formula	symmetry	system	theory	remark	result
free-standing (100) slab of tetragonal (P42/nmc) Hf₀.₅Zr₀.₅O₂ with 8 cation layers	-	indexed on a 3.6 × 3.6 × 5.2 Å cell, Hf and Zr in alternate planes, with 3 × (O replaced by NH) on each face per 37 Å² cell	one-shot HSE06 on r2SCAN+rVV10 orbitals and geometries	not checked against measurements; it may have no barrier to the lower form; only metastable	surface energy (mean of both faces, relative to the crystal and free NH3 and H2O at 0 K) 2.60 J/m²; energy relative to the bulk monoclinic (P21/c) phase and free NH3 and H2O at 0 K 878.9 meV per cation
Pbcn ZrO₂ (001) slab in vacuum (5 cation layers)	-	indexed on a 5.0 × 5.6 × 5.2 Å cell, bare	r2SCAN on r2SCAN+rVV10 geometries	not checked against measurements; the Pbcn crystal isn't quite a minimum	surface energy (mean of both faces) 1.71 J/m²; energy relative to the bulk monoclinic (P21/c) phase 726.9 meV per cation; magnitude of the difference between its faces' vacuum levels 1.16 eV
free-standing (-201) nanosheet of β-Ga₂O₃ (C2/m) containing 6 layers of cations	-	indexed on a 12.2 × 3.0 × 5.8 Å cell, 2×1 cell, with 1 × (3 O replaced by 2 N) on each face per 45 Å² cell	PBEsol on r2SCAN+rVV10 geometries	not checked against measurements	surface energy (mean of both faces, relative to the crystal and free NH3 and H2O at 0 K) 2.08 J/m²; energy relative to the bulk β (C2/m) phase and free NH3 and H2O at 0 K 484.4 meV per cation; energy change from the bare film (per 3 O replaced by 2 N, taking up NH3 and giving off H2O, negative if favorable) 3.253 eV; magnitude of the difference between its faces' vacuum levels 0.00 eV
substrate-free HfO₂ film 6 cation layers thick, cut parallel to the (010) plane of the monoclinic P21/c crystal	-	with 1 HCl taken up on each face per 26 Å² cell	LDA on r2SCAN+rVV10 geometries	not checked against measurements	surface energy (mean of both faces, relative to the crystal and free HCl at 0 K) 0.72 J/m²; energy relative to the bulk monoclinic (P21/c) phase and free HCl at 0 K 197.8 meV per cation; energy change from the bare film (per HCl taken up, negative if favorable) -1.663 eV
isolated slab of 4 cation layers cleaved from bulk brookite TiO₂ parallel to (001)	-	indexed on a 9.2 × 5.4 × 5.1 Å cell, bare	PBEsol on r2SCAN+rVV10 geometries	not checked against measurements	surface energy (mean of both faces) 1.07 J/m²; magnitude of the difference between its faces' vacuum levels 0.00 eV
unsupported w-GaN(0001) film (P6_3mc, 6 cation layers)	-	2×2 cell, with 3 × (Cl⁻ added on the positive face and H⁺ added on the negative face) per 35 Å² cell	LDA on r2SCAN+rVV10 geometries	not checked against measurements	surface energy (mean of both faces, relative to the crystal and free HCl at 0 K) -0.12 J/m²; energy relative to the bulk wurtzite (P63mc) phase and free HCl at 0 K -22.3 meV per cation; energy change from the bare film (per pair of charges put on the faces, taking up HCl, negative if favorable) -4.890 eV
WSi₂	-	(2 2 -1) surface plane, C11b structure, unreconstructed, vicinal to (110), second lowest-energy edge termination in PBEsol at midway chemical potentials, whose least coordinated atom is Si with 5 neighbours, stoichiometric	RPBE on rescaled PBEsol geometries	not checked against measurements	surface energy 2.20 J/m²
TiSi	Pnma	(201) surface, outer planes as cut: Ti/Ti/TiSi/Si at depths of 0.0/0.1/0.7/1.3 Å, axes: 6.5 × 3.6 × 5.0 Å	RPBE//rev-vdW-DF2	not checked against measurements	surface energy (at mid-range chemical potentials) 2.39 J/m²
a free-standing (01-11) film of 6 cation layers cut from hexagonal (P-3m1) La2O3	-	indexed on a 3.9 × 3.9 × 6.1 Å cell, 2×1 cell, with 3 HCl taken up on each face per 55 Å² cell	LDA on r2SCAN+rVV10 geometries	not checked against measurements	surface energy (mean of both faces, relative to the crystal and free HCl at 0 K) -0.95 J/m²; energy relative to the bulk hexagonal (P-3m1) phase and free HCl at 0 K -270.4 meV per cation; energy change from the bare film (per HCl taken up, negative if favorable) -2.055 eV
a free-standing (110) film of 8 cation layers cut from cubic (fluorite, Fm-3m) CeO2	-	with 4 H2O taken up on each face per 42 Å² cell	r2SCAN on r2SCAN+rVV10 geometries	the same calculation in r2SCAN+rVV10 missed its lab check	surface energy (mean of both faces, relative to the crystal and free H2O at 0 K) -0.25 J/m²; energy change from the bare film (per H2O taken up, negative if favorable) -0.956 eV
Al	Fm-3m	(3 -1 1) surface, unreconstructed, vicinal to (100)	LDA on rescaled PBEsol geometries	not checked against measurements	surface energy 1.15 J/m²
unsupported w-ZnO(10-10) film (P6_3mc, 6 cation layers)	-	2×1 cell, with 1 × (3 O replaced by 2 N) on each face per 34 Å² cell	r2SCAN on r2SCAN+rVV10 geometries	not checked against measurements	surface energy (mean of both faces, relative to the crystal and free NH3 and H2O at 0 K) 3.18 J/m²; energy relative to the bulk wurtzite (P63mc) phase and free NH3 and H2O at 0 K 555.3 meV per cation; energy change from the bare film (per 3 O replaced by 2 N, taking up NH3 and giving off H2O, negative if favorable) 4.320 eV; magnitude of the difference between its faces' vacuum levels 0.01 eV